Calculations on ordered Ga0.25Al0.75N (space group Cm) (-2.25% biaxial strain in the (001) plane) with DFT-LDA yield a m_e* of 0.31 m_e.